DFT results

r²SCAN, for its lowest face gives hexagonal Ti2CSe (space group P63/mmc, #194) a γs of 1.20 J/m² and a Φ of 4.97 eV.
r²SCAN, for its lowest face predicts that MgIr6Al5 (space group Immm) has a γs of 2.26 J/m² and a Φ of 4.90 eV.
r²SCAN, for its lowest face predicts that orthorhombic MnPt5 (space group Cmmm, #65) has a γs of 1.74 J/m² and a Φ of 5.34 eV.
r²SCAN, for its lowest face predicts that monoclinic Fe3CoB4 (space group Pm, #6) has a γs of 2.13 J/m² and a Φ of 5.10 eV.
r²SCAN+rVV10, for its lowest face predicts that orthorhombic Rb2PtAs2 (space group Cmcm, #63) has a γs of 0.32 J/m² and an ionisation energy (IE) for this crystal face of 1.44 eV.
r²SCAN+rVV10, for its lowest face predicts that monoclinic MnTa4C2S4 (space group P2/m, #10) has a γs of 0.91 J/m² and a Φ of 3.75 eV.
r²SCAN+rVV10, for its lowest face gives monoclinic CdP4 (space group P21/c, #14) a γs of 0.62 J/m² and an ionisation energy (IE) for this crystal face of 4.10 eV.
r²SCAN+rVV10, for its lowest face gives monoclinic Sr3RhSn3 (space group C2/m, #12) a γs of 0.55 J/m² and a Φ of 2.31 eV.
r²SCAN+U, for its lowest face gives Cu5V2O10 (space group P21/c) a γs of 0.39 J/m² and an ionisation energy (IE) for this crystal face of 6.09 eV.
r²SCAN, for its lowest face predicts that Zr2O (space group P-31m) has a γs of 1.68 J/m² and a Φ of 3.87 eV.
r²SCAN, for its lowest face predicts that Ba3LaO4 (space group C2/m) has a γs of 0.38 J/m² and a Φ of 2.72 eV.
r²SCAN, for its lowest face gives orthorhombic V6SiC4 (space group Cmcm, #63) a γs of 1.75 J/m² and a Φ of 4.38 eV.
r²SCAN, for its lowest face gives orthorhombic CrCoB3 (space group Cmcm, #63) a γs of 2.12 J/m² and a Φ of 5.09 eV.